[TPSS] rhombohedral Sn2GeSi2 (R-3m, No. 166): N(E) within ~0.2 eV of EF = 0.110 states/eV per atom
[r2SCAN meta-GGA] Ag2Cu3Al2 (C2/m), -1% uniaxial strain along [001]: N(E) within ~0.2 eV of EF = 0.251 states/eV per atom, E_strained − E_unstrained = 0.243 meV atom⁻¹, σ (uniaxial, tension positive) = -0.184 GPa
[r2SCAN meta-GGA] B31 nickel monosilicide, under uniaxial strain of +2.25% in the [010] direction: N(E) within ~0.2 eV of EF = 0.243 states/eV per atom, E_strained − E_unstrained = 2.788 meV atom⁻¹, σ (uniaxial, tension positive) = 3.388 GPa
[rMS-RPBEl] TaNi (P4/mmm): N(E) within ~0.2 eV of EF = 0.929 states/eV per atom, average vF = 4.648 10⁵ m/s
[HSE06 hybrid DFT] hexagonal Nb2SiC (P63/mmc, No. 194): N(E) within ~0.2 eV of EF = 0.274 states/eV per atom
[HSE06 hybrid DFT] D019 YAl3 (P63/mmc): N(E) within ~0.2 eV of EF = 0.281 states/eV per atom
[HSE06 hybrid DFT] Ta3Ni (P4/mmm) (remark: doubtful): N(E) within ~0.2 eV of EF = 0.754 states/eV per atom, average vF = 3.484 10⁵ m/s
[TPSS] cubic Nb2VMo (Fm-3m, No. 225): N(E) within ~0.2 eV of EF = 1.268 states/eV per atom, average vF = 4.902 10⁵ m/s